Calculated properties

Calculations on a Mg atom (bonded to 6 C, and to N of the surface) of intact adsorbed MgCp2 on bare TiN(100) (coverage 0.86 per nm²) with PBEsol ΔSCF on r²SCAN+rVV10 geometries (remark: its lab check passed, but had no case like this; partly dissociated, with a bond stretched by over 18%; its calibration, in a metal, may not carry over) yield a binding energy of the Mg 2p3/2 photoemission line (zero at the Fermi level, calibrated using one measured line) of 51.26 eV.